We ran r²SCAN on the scandium zinc antimonide Sc$_{6}$ZnSb$_{2}$ [P$\bar{6}$2m] and found that its total m$_{s}$ (with SOC) is 6.09 μB per formula unit.
We ran r²SCAN on Y2Pt3AuAl4 [P-4m2] and found that its ΔE$_{f}$ is -1.1 eV per atom.
We ran HSE06 on the barium manganese americium sulfide Ba$_{3}$MnAmS$_{6}$ [R$\bar{3}$c] and found that its computed energy band gap is 0.0 eV.
We ran r²SCAN on the La-Mg-Cd compound LaMgCd$_{2}$ [Fm$\bar{3}$m] and found that its abs. cross section per particle volume (small sphere in water, 400–700 nm) is 18 μm²/μm³ and its abs. cross section per particle volume (small sphere in water, 700–1350 nm) is 3.9 μm²/μm³.
When CaPtGe2Si [I4mm] is calculated with r²SCAN, the N(E$_{F}$) including spin-orbit coupling is 0.28 per eV per atom.
We ran r²SCAN on the Ba-Pt-Ag-Ga compound Ba$_{2}$Pt$_{4}$AgGa$_{3}$ [P$\bar{4}$m2] and found that its 5p-projected electron count per Ba site in the occupied bands is 5.9, its barycentre of the filled part of the Ba 5p band referenced to the Fermi energy is -13.29 eV, its 5d-projected electron count per Pt site in the occupied bands is 9.2, its barycentre of the filled part of the Pt 5d band referenced to the Fermi energy is -3.12 eV, its 4d-projected electron count per Ag site in the occupied bands is 9.8 and its barycentre of the filled part of the Ag 4d band referenced to the Fermi energy is -4.76 eV.
We ran r2SCAN+U+rVV10 on tungsten oxytrichloride (WOCl$_{3}$) [P4$_{2}$/mnm] and found that its Bader volume averaged over W sites is 11.1 Å^3, its Bader volume averaged over O sites is 13.4 Å^3 and its Bader volume averaged over Cl sites is 28.7 Å^3.
We ran r²SCAN on PdCu2Zn8 [Imm2] and found that its unscreened Drude ħω_p is 6.74 eV, its smallest eigenvalue of the unscreened plasma frequency tensor is 5.52 eV, its lowest bulk plasmon energy is 12.82 eV, its −Re(ε)/Im(ε) at a wavelength of 633 nm is 0.57, its solar-weighted absorptance of an optically thick sample is 25 % and its luminous transmittance T$_{lum}$ for a 10 nm thin film is 23 %.
When the Sr-Pt-Au compound Sr$_{2}$PtAu$_{3}$ [Pmm2] is calculated with r²SCAN, the Sr 4d partial density of states at the Fermi level per eV per Sr atom is 0.30, the Pt 5d partial density of states at the Fermi level per eV per Pt atom is 0.31 and the Au 5d partial density of states at the Fermi level per eV per Au atom is 0.080.
When Ba5Ga5Sb [P-6m2] is calculated with r²SCAN, the bulk resistivity times mean free path along the axis where the product is largest is 102 ×10⁻¹⁶ Ω m².
When the lanthanum iron rhenium oxide La$_{5}$FeRe$_{3}$O$_{16}$ [P$\bar{1}$] is calculated with r2SCAN+U, the m$_{h}$* at 5° from [1$\bar{1}$1] is 4.4 m_e, the m$_{h}$* at 18° from [1$\bar{1}$$\bar{1}$] is 5.5 m_e and the m$_{h}$* at 10° from [110] is 9.3 m_e.
We ran r²SCAN on the Mg-Rh-Al compound MgRhAl$_{5}$ [P4/mmm] and found that its Re ε$_{r}$ at 633 nm wavelength is -14 and its imaginary part of the dielectric function at 633 nm is 38.
When the Y-Sc-Ir compound Y$_{5}$ScIr$_{6}$ [Cmmm] is calculated with r²SCAN, the principal EFG component V$_{zz}$ at the Sc site is -0.87 ×10²¹ V/m², the Sc quadrupolar asymmetry parameter η$_{Q}$ is 0.23, the Sc quadrupolar coupling constant C$_{Q}$ (absolute value) is 4.64 MHz and the highest pure quadrupole resonance frequency of scandium is 0.990 MHz.
When Pd12In3Ga [P4/mmm] is calculated with r²SCAN, the electronic density of states at the Fermi level N(E$_{F}$) is 0.73 per eV per atom.
We ran r²SCAN on the Ag-Ga-Al compound Ag$_{4}$Ga$_{2}$Al [P$\bar{1}$] and found that its Re ε$_{r}$ at 633 nm wavelength is -20 and its imaginary part of the dielectric function at 633 nm is 19.
When the Eu-Al compound EuAl$_{4}$ [I4/mmm] is calculated with r²SCAN, the volume scaling exponent of the magnetic moment is -0.06 and the bulk modulus (K) is 60.3 GPa.